Ba2Au2Sn3 (Cmcm, No. 63) by DFT (r2SCAN) → absorption cross section per unit volume of a small sphere in water from 400 to 700 nm 17 μm²/μm³, absorption cross section per unit volume of a small sphere in water from 700 to 1350 nm 6.2 μm²/μm³